Simulation summary

DFT (r2SCAN) predicts that the (001) Rb2TcBr2I4 surface [C2/m, no. 12] (film thickness 6.3 Å) has a density of states within about 0.2 eV of the Fermi energy of 1.501 states/eV per atom. vdW-DF-cx predicts that Ca3Pt4Si2 [C2/m, no. 12] has a density of states within about 0.2 eV of the Fermi energy of 0.528 states/eV per atom. HISS gives the (001) MnSi2 surface [I4/mmm, no. 139] (film thickness 14.6 Å) a density of states within about 0.2 eV of the Fermi energy of 0.208 states/eV per atom, a spin polarisation in the vicinity of the Fermi level of -14.84 % and a highest spin magnetic moment among all atomic sites of 2.990 μ_B. DFT (PBEsol) gives the (11-20) Y3N2 surface [R-3m, no. 166] (film thickness 3.5 Å) a density of states within about 0.2 eV of the Fermi energy of 0.960 states/eV per atom. DFT (r2SCAN) predicts that the (101) ScNi2Cu4 surface [I4/mmm, no. 139] (film thickness 11.2 Å) has a density of states within about 0.2 eV of the Fermi energy of 0.602 states/eV per atom. DFT (PBEsol) predicts that the (100) ZrMo2B4 surface [Immm, no. 71] (film thickness 7.8 Å) has a density of states within about 0.2 eV of the Fermi energy of 0.466 states/eV per atom. hybrid DFT (HSE06) predicts that the (110) Hf3MnIr2 surface [P4/mmm, no. 123] (film thickness 6.9 Å) has a density of states within about 0.2 eV of the Fermi energy of 0.353 states/eV per atom, a spin polarisation in the vicinity of the Fermi level of -1.05 % and a highest spin magnetic moment among all atomic sites of 4.344 μ_B. r2SCAN+SOC gives the (001) CrAl4 surface [I4/m, no. 87] (film thickness 10.3 Å) a density of states within about 0.2 eV of the Fermi energy of 0.496 states/eV per atom, a highest spin magnetic moment among all atomic sites of 3.660 μ_B and a maximum on-site orbital magnetic moment (absolute value) of 0.013 μ_B. HSEsol gives the (010) Pd5Te surface [C2/m, no. 12] (film thickness 4.0 Å) (remark: doubtful) a density of states within about 0.2 eV of the Fermi energy of 0.496 states/eV per atom. HSE12s predicts that PuCu2Si2 [I4/mmm, no. 139] (remark: not the ground state) has a density of states within about 0.2 eV of the Fermi energy of 0.191 states/eV per atom, a spin polarisation in the vicinity of the Fermi level of -0.99 % and a highest spin magnetic moment among all atomic sites of 4.787 μ_B. r2SCAN+SOC predicts that the (101) MgLa4Cu surface [P4/mmm, no. 123] (film thickness 10.6 Å) has a density of states within about 0.2 eV of the Fermi energy of 1.155 states/eV per atom. DFT (r2SCAN) predicts that the (010) CoIn2 surface [Fddd, no. 70] (film thickness 4.7 Å) has a density of states within about 0.2 eV of the Fermi energy of 0.533 states/eV per atom, a spin polarisation in the vicinity of the Fermi level of -14.76 % and a highest spin magnetic moment among all atomic sites of 1.651 μ_B. r2SCAN+SOC gives ordered Ba0.5Sr0.5Au2 [Immm, no. 71] a density of states within about 0.2 eV of the Fermi energy of 0.317 states/eV per atom. DFT (PBEsol) predicts that the (10-10) surface of Ca3NiIn3Ge2 [P-62m] (12.6 Å film) has a density of states within about 0.2 eV of the Fermi energy of 0.535 states/eV per atom. r2SCAN+rVV10 predicts that the (110) surface of Ti3Fe2Pd [P4/mmm] (10.1 Å film) has a density of states within about 0.2 eV of the Fermi energy of 0.700 states/eV per atom. optB88-vdW gives IrRhCoCu [P3m1, no. 156] a density of states within about 0.2 eV of the Fermi energy of 1.007 states/eV per atom, a mean Fermi speed of 3.399 10⁵ m/s, a spin polarisation in the vicinity of the Fermi level of 14.67 % and a highest spin magnetic moment among all atomic sites of 1.760 μ_B. DFT (PBEsol) gives PrCo2B2 [I4/mmm, no. 139] a density of states within about 0.2 eV of the Fermi energy of 1.396 states/eV per atom, a spin polarisation in the vicinity of the Fermi level of 77.41 % and a highest spin magnetic moment among all atomic sites of 1.811 μ_B. hybrid DFT (HSE06) predicts that the (10-10) surface of Mg2Ni3As [P63/mmc] (8.6 Å film) has a density of states within about 0.2 eV of the Fermi energy of 0.307 states/eV per atom. rMS-RPBEl predicts that NbAu2Ag [P4/mmm, no. 123] has a density of states within about 0.2 eV of the Fermi energy of 0.582 states/eV per atom and a mean Fermi speed of 6.018 10⁵ m/s. r2SCAN+rVV10 gives the (11-20) CoAg2Al2 surface [R3m, no. 160] (film thickness 8.4 Å) a density of states within about 0.2 eV of the Fermi energy of 0.429 states/eV per atom, a spin polarisation in the vicinity of the Fermi level of -11.01 % and a highest spin magnetic moment among all atomic sites of 1.878 μ_B. hybrid DFT (HSE06) predicts that the (11-20) Ti4InSnC2 surface [P-6m2, no. 187] (film thickness 4.7 Å) has a density of states within about 0.2 eV of the Fermi energy of 0.495 states/eV per atom. DFT (PBEsol) predicts that the (001) Zr8CN2 surface [C2/m, no. 12] (film thickness 4.9 Å) has a density of states within about 0.2 eV of the Fermi energy of 1.125 states/eV per atom. DFT (PBEsol) predicts that a (10-10) surface slab of V6Au (~10 Å thick ({541} of the parent cubic lattice), outermost V replaced by Mn) has a density of states within about 0.2 eV of the Fermi energy of 1.150 states/eV per atom. DFT-LDA predicts that the (110) Mg2NbPd3 surface [P4/mmm, no. 123] (film thickness 6.2 Å) has a density of states within about 0.2 eV of the Fermi energy of 0.578 states/eV per atom. hybrid DFT (HSE06) predicts that the (110) surface of Pt8Pd [I4/mmm] (5.9 Å film) has a density of states within about 0.2 eV of the Fermi energy of 0.921 states/eV per atom. hybrid DFT (HSE06) predicts that the (100) Ca3Hf2TaN6 surface [C2/m, no. 12] (film thickness 6.9 Å) has a density of states within about 0.2 eV of the Fermi energy of 0.198 states/eV per atom. optB88-vdW gives the (100) TaNbWSi6 surface [Fmm2, no. 42] (film thickness 9.2 Å) a density of states within about 0.2 eV of the Fermi energy of 0.394 states/eV per atom. hybrid DFT (HSE06) predicts that Nb5IrRh4 [P4/mmm, no. 123] has a density of states within about 0.2 eV of the Fermi energy of 0.684 states/eV per atom. SOGGA gives the (100) Nb6WPt surface [I4/mmm, no. 139] (film thickness 11.4 Å) a density of states within about 0.2 eV of the Fermi energy of 0.998 states/eV per atom. hybrid DFT (HSE06) predicts that a (001) surface slab of Ca2In2Bi3 (~10 Å thick ({0001} of the parent hexagonal lattice), outermost In replaced by Cd) has a density of states within about 0.2 eV of the Fermi energy of 0.468 states/eV per atom. DFT-LDA gives ZrAg2In [P4mm, no. 99] a density of states within about 0.2 eV of the Fermi energy of 0.626 states/eV per atom and a mean Fermi speed of 4.672 10⁵ m/s. DFT (r2SCAN) predicts that the (100) YZnSn2 surface [P4/nmm, no. 129] (film thickness 8.6 Å) has a density of states within about 0.2 eV of the Fermi energy of 0.396 states/eV per atom.